When CSi3 (space group P3m1) is calculated with Tersoff (force field), the average volume per atom is 14.4 Å3/atom.
We ran GFN1-xTB (tight binding) on GeSi5 (space group Imm2) (-2.25% uniaxial strain along [010]) and found that its average volume per atom is 22.1 Å3/atom.